Q: What does HISS give for an O vacancy with 2 added H atoms near the amorphous Al$_{2}$O$_{3}$/bixbyite In$_{2}$O$_{3}$(001) interface (4.7 Å into the bixbyite In2O3 from interface 1) (remark: one site in one model; shallow levels aren't counted; the passivant doesn't stay bonded at the defect)?
A: The stable charge with the Fermi level at the VBM of bixbyite In2O3 is 4 e and the stable charge with the Fermi level at the CBM of bixbyite In2O3 is 2 e.